crystal; space group; system; functional; mean outward shift of the defect site's first shell of neighbours [Å]; largest shift of a host atom [Å]
monoclinic ordered Sn0.5Ge0.25Si0.25; Pm, No. 6; neutral point defect Ge_Si (next to 1 Ge and 3 Sn), 24-atom cell; DFT (r2SCAN); 0.032; 0.034
LaHfNO2; I212121; neutral Hf vacancy, 30-atom cell; DFT (r2SCAN); 0.084; 0.903
Engel's salt (KMgH9C2O10); -; neutral point defect V_O (site 4 of 5), 46-atom cell; DFT (PBEsol); -0.138; 0.226
In2TeS4; I4/m; neutral In vacancy, 28-atom cell; DFT (r2SCAN); 0.178; 0.325